{"formula": "amorphous AlF3", "case": "reaction AlH* + 2 F* → Al vacancy + AlHF2(g) at a top Al atom (originally bonded to 5 F), simulation cell with a 1.39 nm² cross-section parallel to the surface", "xc": "rev-vdW-DF2//r²SCAN+rVV10", "remark": "not checked against measurements; one site of one small amorphous model", "ΔE_des of the etch product [eV]": 3.54}